Calculated properties

At the r²SCAN level, rock-salt ZrN shows an electronic DOS in a window of about ±0.4 eV centered on the Fermi energy of 0.314 states/eV per atom.
According to GGA-PBEsol, Al4NiCo3 (No. 229) has an electronic DOS in a window of about ±0.4 eV centered on the Fermi energy of 0.532 states/eV per atom, a spin polarisation of the electronic states near the Fermi level of 12.37 %, a largest local magnetic moment (spin contribution) of 0.232 μB and a formation energy referenced to the Pm-3m phases of NiAl and CoAl of 14.91 meV per atom.